Simulation summary

compound, system, theory, remark, binding energy per atom against free atoms (positive if bound) [eV]
"6-atom Sn cluster on H-covered Si(100)-(2×1), each dimer atom bearing one H", "lowest form found, unreacted with the surface", HSE06+D3(BJ)//r2SCAN+rVV10, the same calculation in r2SCAN+rVV10 missed its lab check, 2.82